First-principles data

Task: estimate the r2SCAN result for PaTcIn in C2/m.
Answer: formation energy per atom -0.38 eV/atom

Q: What does r2SCAN give for LaYCoCu in Amm2?
A: The number of electrons in occupied 3d states per Co atom is 7.8, the EF-referenced center of mass of the occupied Co 3d partial DOS is -1.79 eV, the number of electrons in occupied 3d states per Cu atom is 9.7 and the EF-referenced center of mass of the occupied Cu 3d partial DOS is -3.32 eV.

Q: What does r²SCAN+U give for triclinic Cu2CoF6 in P-1, no. 2?
A: The maximum integrated spin magnetization within an atomic sphere is 2.60 μB and the energy of the lowest competing magnetic order relative to the lowest altermagnetic order is -9.0 meV per magnetic atom.

Q: What does r2SCAN give for tetragonal Mg3Rh4Ge in I4/mmm, no. 139 (remark: metallic, and in good metals electrons carry most of the heat)?
A: The Pugh's ductility index (B/G) is 1.83, the longitudinal sound velocity vL is 5.68 km/s, the shear wave velocity is 3.20 km/s, the average acoustic velocity is 3.55 km/s, the T_Debye is 437 K and the minimum lattice thermal conductivity is 1.1 W m⁻¹ K⁻¹.

Q: What does r²SCAN+rVV10 give for orthorhombic CsK2CaBr5 in Immm, no. 71?
A: The electron DOS mass mde is 0.40 m₀, the NC (300 K) is 6.4e+18 cm^-3, the spacing of the two lowest CBs is 0.78 eV, the effective hole mass is 1.9 m₀, the mdh* is 7.4 m₀ and the effective valence band density of states (300 K) is 5.1e+20 cm^-3.

Q: What does r²SCAN+rVV10 give for tetragonal Sn3Sb in P4/mmm, no. 123?
A: The shear modulus μ is 23.6 GPa, the Young's modulus (Y) is 62.3 GPa, the Poisson ratio is 0.32, the theoretical density is 7.01 g/cm3, the bulk modulus B is 58.3 GPa and the elastic anisotropy index Aᵁ is 4.3.

Q: What does r2SCAN give for Ca2Ag7Al3 in P2/m?
A: The DOS at EF is 0.41 per eV per atom.

Task: estimate the r2SCAN result for Pd2Au in Immm.
Answer: real part ε1 of the complex permittivity for 633 nm light -11 and imaginary permittivity ε″ at 633 nm 19

Q: What does HSE06 give for triclinic MnCrV4O12 in P1, no. 1?
A: The theoretical minimum vertical gap between the valence and conduction bands is 1.52 eV.

Task: estimate the r2SCAN result for monoclinic ZrO(SO4) in C2/c, no. 15.
Answer: electron effective mass along a 1.0 m₀ and me* along b 36 m₀

Q: What does r²SCAN+rVV10 give for orthorhombic TlF in Pbcm, no. 57?
A: The Pugh's ductility index (B/G) is 2.42, the longitudinal sound velocity vL is 1.97 km/s, the shear wave velocity is 1.02 km/s, the average acoustic velocity is 1.14 km/s, the T_Debye is 124 K and the minimum lattice thermal conductivity is 0.30 W m⁻¹ K⁻¹.

Task: estimate the r²SCAN+rVV10 result for triclinic C12H9Br2NO2S in P-1, no. 2.
Answer: elastic stiffness constant C44 10.2 GPa, elastic stiffness constant C55 4.9 GPa, elastic stiffness constant C66 4.2 GPa, elastic stiffness constant C14 -2.6 GPa, elastic stiffness constant C15 0.6 GPa and elastic stiffness constant C16 -2.2 GPa